Computed values

## the gas-phase reaction MoCp(allyl)(CO)2 → MoCp(allyl)(CO) + CO
a collision-limit estimate on r2SCAN-D4//PBE0-D3(BJ) results
remark: not checked against measurements; a ground state's spin is unsure
log10 of an upper bound on the high-pressure rate constant in s⁻¹ (200 °C): -6.8
log10 of an upper bound on the high-pressure rate constant in s⁻¹ (300 °C): -2.4
log10 of an upper bound on the high-pressure rate constant in s⁻¹ (400 °C): 0.7

## bcc Mo(110) / Rh2Si-terminated MnP-type RhSi(101) junction, bottom-to-top order, 8:2 surface-cell match, maximum strain 2.7%, 4° twist between close-packed rows of successive crystals
DFT-r2SCAN results
remark: an idealized interface
net Bader charge per area of the lower Mo: 3.1 e/nm²
net Bader charge per area of the upper RhSi: -3.1 e/nm²